{"compound": "Sr₄GeSiB₄O₁₄", "space_group": "P4̄, tetragonal", "method": "DFT-r2SCAN", "volume [Å³/atom]": 11.4}
{"compound": "Sc₂WB₆", "space_group": "R3̄m, rhombohedral", "method": "DFT-r2SCAN", "volume [Å³/atom]": 9.2}
{"compound": "Ti₂NbCN₂", "space_group": "P6₃mc, hexagonal", "method": "DFT-PBEsol", "volume [Å³/atom]": 9.9}
{"compound": "HgZn3Se4", "space_group": "Pmn21", "method": "r²SCAN+rVV10", "volume [Å³/atom]": 23.9}
{"compound": "Y4Sb3Te5", "space_group": "P-4m2", "method": "r²SCAN+rVV10", "volume [Å³/atom]": 28.2}
{"compound": "ZrNb2WO4(AsO4)4", "space_group": "Pm", "method": "r²SCAN+rVV10", "volume [Å³/atom]": 15.7}
{"compound": "Na₂AgAuO₄", "space_group": "P2/m, monoclinic", "method": "DFT-r2SCAN", "volume [Å³/atom]": 13.1}
{"compound": "Ca₃Sc₂S₅", "space_group": "R3̄m, rhombohedral", "method": "DFT-r2SCAN", "volume [Å³/atom]": 20.5}